Calculated properties

A P atom (bonded to 3 O and C) of intact adsorbed BuPO3H2 on clean Mo(110) (adsorbed at a surface density of 0.65 × 10¹⁴ per cm²) was studied in r²SCAN ΔSCF on r²SCAN+rVV10 geometries (remark: not checked against measurements), where its core-level P 2p3/2 binding-energy shift (relative to P bonded to 3 O and C in gaseous BuPO3H2, after adding the adsorbate-free surface's work function) equals -0.18 eV, its initial-state part of the P 2p3/2 shift (relative to P bonded to 3 O and C in gaseous BuPO3H2, after adding the adsorbate-free surface's work function) equals 2.13 eV and its final-state (screening) part of the P 2p3/2 shift (relative to P bonded to 3 O and C in gaseous BuPO3H2, after adding the adsorbate-free surface's work function) equals -2.31 eV.